Calculated properties

Within r²SCAN+rVV10, a single Co adatom on suspended graphene containing a H-passivated divacancy, one H on each of its 4 edge atoms (at the lowest-energy site) (remark: the spin state depends on the k-mesh) is found to have a m_Hirshfeld(Co) of 0.39 Bohr magnetons and a net spin magnetization of 1 Bohr magnetons.